Simulation summary

According to HSE06+D3(BJ), an N vacancy with added F near the interface of h-BN on monolayer MoS2 (1.8 Å into the h-BN from interface 1) (remark: one site in one model; includes a wider rearrangement of the stack; its depth differs with its charge; not checked against measurements) has a binding energy (positive if bound) relative to interstitial F 3.2 Å into the h-BN (Fermi level at the CBM of monolayer MoS2) of 3.01 eV.